Computed values

According to HSEsol, a film, in (100) orientation, of NiHfAs2 (film thickness ~10 Å, plane indexed on the ordered lattice, P replacing the outermost As atoms) has a calculated energy band gap of 0.0 eV.
According to HSE03, K2AgAuS2(100) surface in C2/m (slab thickness = 12.1 Å) has a calculated energy band gap of 2.7 eV.